wurtzite-stannite MgCu2SiS4, In at the Si position, 1 in every 4 substituted by GGA-PBEsol -> substitution energy 1.16 eV
intermetallic LaPtPdIn (R3m), Ag at the In position, 1 in every 8 substituted by HSE (remark: doubtful: it includes the strain energy of another functional's geometry) -> substitution energy 1.04 eV
intermetallic Zr6RhSn (Pm-3), Cu at the Rh position, 1 in every 4 substituted by HSE (remark: doubtful: it includes the strain energy of another functional's geometry) -> substitution energy 1.48 eV
CuInTe2 (copper indium telluride) (Pmn2_1), Mg at the Cu position, 1 in every 8 substituted by vdW-DF2 (remark: doubtful: it includes the strain energy of another functional's geometry) -> substitution energy -1.42 eV
Cd3ZnSe4 (cadmium zinc selenide) (P-43m), Li at the Zn position, 1 in every 4 substituted by HSE (remark: doubtful: it includes the strain energy of another functional's geometry) -> substitution energy 0.77 eV
B1 TiC, Gd at the Ti position, 1 in every 16 substituted by SevenNet-l3i5 (machine-learned potential) -> substitution energy 3.39 eV
MgCdS2 (P3m1), In substituting for Cd (site 2 of 3), 1 in 9 by DFT-LDA (remark: doubtful: it includes the strain energy of another functional's geometry) -> substitution energy 1.03 eV
intermetallic Sr2PtZn7 (C222), Au at the Zn position (site 4 of 5), 1 in every 21 substituted by GGA-PBEsol (remark: doubtful) -> substitution energy -0.81 eV
K2CaCdSb2 (P-4m2), Zn substituting for Cd, 1 in 4 by r²SCAN -> substitution energy 0.45 eV
CaSnN2 (calcium tin nitride) (I-42d), P at the N position, 1 in every 16 substituted by GGA-PBEsol -> substitution energy 0.50 eV
InGa3N2Sb2 (C2), Zn at the In position, 1 in every 4 substituted by PET-MAD-S 1.6 (machine-learned potential) -> substitution energy -0.05 eV
UCo2Ge2 (uranium cobalt germanide) (I4/mmm), Cu at the Co position, 1 in every 10 substituted by MACE-MPA-0 (machine-learned potential) -> substitution energy 0.54 eV
scheelite-type BaWO4 (I4_1/a), Ag at the W position, 1 in every 8 substituted by GGA-PBEsol -> substitution energy 14.20 eV
LaRh6Se8 (lanthanum rhodium selenide) (R-3), B at the Se position (3-fold site), 1 in every 16 substituted by r2SCAN-L (remark: doubtful: it includes the strain energy of another functional's geometry) -> substitution energy 1.88 eV
AgHg2AlS4 (silver mercury aluminum sulfide) (I-42m), Sb at the Hg position, 1 in every 8 substituted by OFR2 (remark: doubtful: it includes the strain energy of another functional's geometry) -> substitution energy 1.65 eV
SrZnBiF (strontium zinc bismuth fluoride) (P4/nmm), S at the Bi position, 1 in every 8 substituted by vdW-DF-cx (remark: doubtful) -> substitution energy -1.36 eV